DFT results

Within r2SCAN+rVV10, AgTe2Se4 (space group P-1) is found to have a bulk modulus B of 39 GPa.
Within r2SCAN, W2MoAl (space group Ama2) is found to have a bulk modulus B of 256 GPa.
Within r2SCAN, Al2(SeO4)3 (aluminum selenate) (space group R-3) is found to have a bulk modulus B of 61 GPa.
CaLaPdCu (space group Amm2) was studied in r2SCAN, where its bulk modulus B equals 53 GPa.
Within r2SCAN+rVV10, LiI (lithium iodide) (space group P63mc) is found to have a bulk modulus B of 17 GPa. When LiI (NaCl structure, Fm-3m) is measured, the bulk modulus is 17.26 GPa (ultrasonic).
ordered ZrW0.5Mo1.5 (space group R-3m) was studied in r2SCAN, where its bulk modulus B equals 203 GPa.
Within r2SCAN, Mg2Ni3Ge (space group P63/mmc) is found to have a bulk modulus B of 132 GPa.
Mg5Pt (space group P-62m) was studied in r2SCAN, where its bulk modulus B equals 64 GPa.
Within r2SCAN, Y6SeO12 (space group R-3) is found to have a bulk modulus B of 156 GPa.
Within r2SCAN, CaRh2Ga9 (space group P6/mmm) is found to have a bulk modulus B of 84 GPa.
Mg5CdO6 (space group C2/m) was studied in r2SCAN, where its bulk modulus B equals 161 GPa.
Ba2Ag2CuZnF14 (space group C2/c) was studied in r2SCAN, where its bulk modulus B equals 63 GPa.
Within r2SCAN, Ta5Ni (space group C2/m) is found to have a bulk modulus B of 207 GPa.
Within r2SCAN, CaPd3Ge (space group P4mm) is found to have a bulk modulus B of 107 GPa.
Mg2ZnSnF8 (space group Cmmm) was studied in r2SCAN, where its bulk modulus B equals 92 GPa.
Within r2SCAN+rVV10, La2AlTe (space group Cmcm) is found to have a bulk modulus B of 55 GPa.
Within r2SCAN, ScMg2Ag (space group Cmcm) is found to have a bulk modulus B of 59 GPa.
MnBC5O5Cl2 (space group Fdd2) was studied in r2SCAN+U+rVV10, where its bulk modulus B equals 11 GPa.
Lu5Si3O (space group I4/mcm) was studied in r2SCAN, where its bulk modulus B equals 81 GPa.
Within r2SCAN, Pd5Cu3 (space group Cmmm) is found to have a bulk modulus B of 176 GPa.
Within r2SCAN, TaV2Ge6 (space group C222) is found to have a bulk modulus B of 150 GPa.
CoNi2 (space group Pm) was studied in r2SCAN, where its bulk modulus B equals 221 GPa.
Within r2SCAN, YNi9In2 (space group P4/mbm) is found to have a bulk modulus B of 157 GPa.
CaMnC (space group P4/nmm) was studied in r2SCAN+rVV10, where its bulk modulus B equals 72 GPa.